Simulation summary

Crystal  Symmetry  Case  Theory  Remark  d_min(Na–O), q = +3 [Å]  off-center displacement of Na (charge state +3) [Å]  d_min(Na–O), q = +2 [Å]  off-center displacement of Na (charge state +2) [Å]  d_min(Na–O), q = +1 [Å]  off-center displacement of Na (charge state +1) [Å]
ZrSiO4  I4_1/amd, no. 141  Na incorporated on the Si sublattice  hybrid DFT (HSE06)  this charge state isn't settled  2.16  1.70  2.00  1.78  1.99  1.65